First-principles data

Pb2ZrSnO6 (P4/mmm)
functional: HSE06@PBE
computed band gap: 3.6 eV

antiperovskite Co3InN, using the Co3CdN cell parameters
functional: WC
density of states within about 0.2 eV of the Fermi level: 0.640 states/eV per atom
spin polarisation near the Fermi level: -28.70 %
largest spin moment on one atom: 0.855 μB